Computed values

We ran DFT-r2SCAN on an O atom (bonded to 3 Ga; 3.07 Å from the defect) at an O vacancy holding one H (charge -1; as H on metal; the missing O was bonded to 1 In and 2 Ga; nearest metals In at 1.8 Å, Ga at 2.0 Å, Ga at 2.2 Å, Ga at 3.3 Å and Ga at 3.5 Å) in indium gallium oxide (amorphous, 1 In per 5 Ga) (remark: not checked against measurements; a learned potential made the glass; metals trap two of the electrons, and in HSE06 such forms are almost never as stable as charge +1; without the cell's charged background, about 0.2 eV higher per unit of positive charge; with the core hole its sign may differ) and found that its initial-state oxygen 1s core-electron binding energy minus its mean value in the film without defects is 0.49 eV and its ΔEB(O 1s, initial state) with respect to the same site in the defect-free cell is 0.16 eV.

We ran DFT-r2SCAN on an O atom (bonded to 3 Ga; 2.62 Å from the defect) at an O vacancy holding one H (charge -1; as H on metal; the missing O was bonded to 2 Ga and 1 Zn; nearest metals Ga at 1.6 Å, Zn at 1.8 Å, Ga at 3.1 Å, Zn at 3.4 Å and Ga at 3.5 Å) in amorphous Ga-Zn oxide (Ga:Zn = 2:1) (remark: not checked against measurements; a learned potential made the glass; metals trap two of the electrons; without the cell's charged background, about 0.2 eV higher per unit of positive charge; with the core hole its sign may differ) and found that its initial-state oxygen 1s core-electron binding energy minus its mean value in the film without defects is -0.14 eV and its ΔEB(O 1s, initial state) with respect to the same site in the defect-free cell is -0.05 eV.

When an O vacancy holding one H (charge +1) in indium gallium oxide (amorphous, 1 In per 2 Ga) is calculated with DFT-r2SCAN (remark: not checked against measurements; a learned potential made the glass; without the cell's charged background, about 0.2 eV higher per unit of positive charge; with the core hole its sign may differ; some sites aren't minima in HSE06; some sites include a lasting rearrangement of the glass), the initial-state O 1s BE shift (avg. over O within 4 Å of the defect vs. same atoms without it, avg. of 24 sites) is 0.13 eV, the initial-state ΔEB(O 1s) (mean for the defect's O neighbors within 4 Å, referenced to the same atoms in the defect-free cell, lowest of 24 sites) is -0.08 eV and the ΔBE(O 1s) (initial state, with defect minus without for the same atoms, mean over O at r ≤ 4 Å from the defect, max over 24 sites) is 0.29 eV.

We ran DFT-r2SCAN on an O atom (bonded to 1 Ga and 3 Zn; 3.51 Å from the defect) at an O vacancy holding one H (charge -1; as H on metal; the missing O was bonded to 1 Ga and 2 Zn; nearest metals Zn at 1.3 Å, Zn at 2.0 Å, Ga at 2.7 Å, Ga at 3.2 Å and Ga at 3.4 Å) in gallium zinc oxide (amorphous, 1 Ga per 2 Zn) (remark: not checked against measurements; a learned potential made the glass; metals trap two of the electrons, and in HSE06 such forms are almost never as stable as charge +1; without the cell's charged background, about 0.2 eV higher per unit of positive charge; with the core hole its sign may differ) and found that its initial-state oxygen 1s core-electron binding energy minus its mean value in the film without defects is -0.26 eV and its ΔEB(O 1s, initial state) with respect to the same site in the defect-free cell is -0.19 eV.

We ran DFT-r2SCAN on an O atom (neighbours In at 2.06 Å (which has 5 O), In at 2.09 Å (4 O), In at 2.10 Å (5 O); 2.63 Å from the defect) at interstitial H (charge -1; as H on metal; nearest metals Zn at 1.8 Å, In at 2.0 Å, In at 3.3 Å, In at 3.3 Å and In at 3.4 Å) in amorphous In-Zn oxide (In:Zn = 5:1) (remark: not checked against measurements; a learned potential made the glass; usually not the lowest form at this charge; without the cell's charged background, about 0.2 eV higher per unit of positive charge; with the core hole its sign may differ) and found that its initial-state oxygen 1s core-electron binding energy minus its mean value in the film without defects is -0.06 eV and its ΔEB(O 1s, initial state) with respect to the same site in the defect-free cell is -0.49 eV.

We ran DFT-r2SCAN on an O atom (bonded to 2 In and 1 Ga; 3.75 Å from the defect) at an O vacancy with one H 3.3 Å away (charge -1; as H on metal; the missing O was bonded to 2 In and 2 Zn; the metals nearest to the vacant site are In at 1.6 Å, Zn at 1.8 Å, Zn at 2.0 Å, Zn at 2.3 Å and Zn at 3.6 Å) in amorphous oxide with a metal composition of In:Ga:Zn = 5:1:6 (remark: not checked against measurements; a learned potential made the glass; it may ionize in a larger cell; metals trap two of the electrons, and in HSE06 such forms are almost never as stable as charge +1; without the cell's charged background, about 0.2 eV higher per unit of positive charge; with the core hole its sign may differ) and found that its initial-state oxygen 1s core-electron binding energy minus its mean value in the film without defects is 0.10 eV and its ΔEB(O 1s, initial state) with respect to the same site in the defect-free cell is 0.04 eV.

When an O atom (bonded to 1 In, 1 Ga and 2 Zn; 3.22 Å from the defect) at an O vacancy (charge 0; the missing O was bonded to 2 Ga and 2 Zn; nearest metals Ga at 1.5 Å, Ga at 1.6 Å, Zn at 2.5 Å, Zn at 2.8 Å and Zn at 3.3 Å) in amorphous oxide with a metal composition of In:Ga:Zn = 1:1:4 is calculated with DFT-r2SCAN (remark: not checked against measurements; a learned potential made the glass; includes a lasting rearrangement of the glass; with the core hole its sign may differ), the initial-state oxygen 1s core-electron binding energy minus its mean value in the film without defects is 0.22 eV and the ΔEB(O 1s, initial state) with respect to the same site in the defect-free cell is -0.27 eV.

When an O atom (bonded to 2 In and 1 Ga; 2.82 Å from the defect) at interstitial H (charge -1; as H on metal; nearest metals In at 1.8 Å, In at 1.9 Å, Zn at 2.8 Å, Ga at 2.9 Å and Zn at 3.2 Å) in amorphous oxide with a metal composition of In:Ga:Zn = 5:1:3 is calculated with DFT-r2SCAN (remark: not checked against measurements; a learned potential made the glass; usually not the lowest form at this charge; without the cell's charged background, about 0.2 eV higher per unit of positive charge; with the core hole its sign may differ), the initial-state oxygen 1s core-electron binding energy minus its mean value in the film without defects is 0.15 eV and the ΔEB(O 1s, initial state) with respect to the same site in the defect-free cell is 0.13 eV.

We ran DFT-r2SCAN on an O atom (bonded to 1 In, 1 Ga and 1 Zn; 3.61 Å from the defect) at an O vacancy (charge +2; the missing O was bonded to 4 Zn; nearest metals Zn at 1.9 Å, Zn at 2.2 Å, Zn at 2.4 Å, Zn at 2.7 Å and Zn at 2.9 Å) in amorphous oxide with a metal composition of In:Ga:Zn = 1:1:2 (remark: not checked against measurements; a learned potential made the glass; without the cell's charged background, about 0.2 eV higher per unit of positive charge; with the core hole its sign may differ) and found that its initial-state oxygen 1s core-electron binding energy minus its mean value in the film without defects is 0.18 eV and its ΔEB(O 1s, initial state) with respect to the same site in the defect-free cell is 0.03 eV.

We ran DFT-r2SCAN on an O atom (bonded to 1 Ga and 2 Zn; 3.12 Å from the defect) at an O vacancy (charge +2; the missing O was bonded to 4 Zn; nearest metals Zn at 2.3 Å, Zn at 2.4 Å, Zn at 2.4 Å, Zn at 3.3 Å and Zn at 3.4 Å) in amorphous InGaZnO4 (remark: not checked against measurements; a learned potential made the glass; without the cell's charged background, about 0.2 eV higher per unit of positive charge; with the core hole its sign may differ) and found that its initial-state oxygen 1s core-electron binding energy minus its mean value in the film without defects is -0.32 eV and its ΔEB(O 1s, initial state) with respect to the same site in the defect-free cell is 0.27 eV.

When an O atom (bonded to 3 Ga; 2.68 Å from the defect) at interstitial H (charge -1; as a hydroxyl; nearest metals Ga at 2.4 Å, Ga at 2.4 Å, Ga at 2.6 Å, Ga at 2.6 Å and Ga at 2.6 Å) in am-Ga2O3 is calculated with DFT-r2SCAN (remark: not checked against measurements; a learned potential made the glass; metals trap two of the electrons; includes a lasting rearrangement of the glass; without the cell's charged background, about 0.2 eV higher per unit of positive charge; with the core hole its sign may differ), the initial-state oxygen 1s core-electron binding energy minus its mean value in the film without defects is -0.33 eV and the ΔEB(O 1s, initial state) with respect to the same site in the defect-free cell is -0.18 eV.

We ran DFT-r2SCAN on an O atom (bonded to 3 Ga; 3.82 Å from the defect) (the lower in shift of 2 such) at an O vacancy holding two H (charge 0; as two H on metals; the missing O was bonded to 2 Ga and 1 Zn; nearest metals Ga at 1.8 Å, Ga at 2.4 Å, Zn at 2.6 Å, Ga at 3.0 Å and Ga at 3.6 Å) in amorphous oxide with a metal composition of In:Ga:Zn = 1:4:1 (remark: not checked against measurements; a learned potential made the glass; includes a lasting rearrangement of the glass; with the core hole its sign may differ) and found that its initial-state oxygen 1s core-electron binding energy minus its mean value in the film without defects is 0.51 eV and its ΔEB(O 1s, initial state) with respect to the same site in the defect-free cell is 0.57 eV.